formula  symmetry  case  method  theoretical band gap [eV]
FeO₄  C2/c  under 1.5 GPa  ωB97X  6.63